First-principles data

We ran r2SCAN+D4 on C7H3IN4 (No. 4) (1.5 GPa) and found that its directionally averaged hole effective mass (harmonic mean) is 1.580 m_e. When fcc Ar (Fm-3m) (+1.6% biaxial strain in the (111) plane) is calculated with SCAN+rVV10 (remark: doubtful), the directionally averaged hole effective mass (harmonic mean) is 2.326 m_e. We ran rVV10 on C22H12Se2 (No. 1) and found that its directionally averaged hole effective mass (harmonic mean) is 1.569 m_e. We ran TASK on CHN5O3 (Cc) (remark: doubtful) and found that its directionally averaged hole effective mass (harmonic mean) is 4.533 m_e. When AuMgRbTe2 (No. 119) is calculated with WC (remark: doubtful), the directionally averaged hole effective mass (harmonic mean) is 0.781 m_e. When BiAuCs2 (No. 63) is calculated with GGA-PBEsol, the directionally averaged hole effective mass (harmonic mean) is 1.119 m_e. When La2SiBr2 (P-3m1) is calculated with MVS, the directionally averaged hole effective mass (harmonic mean) is 1.059 m_e. When AlFeRuTa (No. 216) is calculated with r²SCAN, the directionally averaged hole effective mass (harmonic mean) is 0.397 m_e, the Hill shear modulus is 148.3 GPa, the E_VRH is 370.5 GPa, the elastic modulus C11 is 444.4 GPa and the elastic modulus C12 is 147.6 GPa. When Zn2B2SiO7 (P-421m) is calculated with SCAN (remark: doubtful), the directionally averaged hole effective mass (harmonic mean) is 8.548 m_e. When WSSe (No. 6) is calculated with rev-vdW-DF2, the directionally averaged hole effective mass (harmonic mean) is 0.797 m_e. We ran r²SCAN on Al3In4As4P3 (No. 160) (6 GPa) and found that its directionally averaged hole effective mass (harmonic mean) is 0.251 m_e. When C7H4BrNS (P21) (at 1.5 GPa) is calculated with r2SCAN+D3(BJ), the directionally averaged hole effective mass (harmonic mean) is 2.643 m_e.